Simulation summary

We ran r²SCAN+rVV10 on the reaction SiH3CH3(g) → SiH2CH3* + H* (dissociative adsorption) at the two atoms of one dimer (bare Ge and bare Ge) on clean Ge-terminated Si(001)-(2×1) (2.36 nm² surface cell) and found that its TS distance between the Si and Ge atoms that become bonded is 2.73 Å, its TS distance between the H and Ge atoms that become bonded is 1.65 Å, its R(Si-H) in the transition-state geometry, bond broken is 1.82 Å and its minimum possible magnitude of the imaginary frequency at the saddle point is 248 1/cm.